Computed values

Crystal & System & Functional & Remark & (0/-2) transition level below the conduction band [eV] \\
\hline
interstitial O in amorphous InGaZnO4 of low density (5.53 g/cm³) & at a site where it rests at charge 0 as a peroxide ion, with O bonded to Zn at 2.00 Å, Ga at 2.05 Å, In at 2.38 Å, and O bonded to Zn at 1.97 Å, Zn at 2.11 Å & HSE06 (relaxed in HSE06) & a learned potential made the glass; not checked against measurements, and a related check on crystals missed; the RPA puts such levels lower in energy; one site in one model; includes a lasting rearrangement of the glass & 1.10 \\